Calculated properties

According to band alignment (HSE06, as a correction to r2SCAN), a W<sub>2</sub>O<sub>5</sub>I<sub>2</sub>(001) slab (C2/m) (against: water) has a band-edge margin for hydrogen production at pH 7 with the HSE06 hybrid functional of -1.08 eV, a HSE06 driving force for water oxidation at pH 7 of 0.87 eV and a limiting driving force for water splitting at pH 7 (HSE06) of -1.08 eV.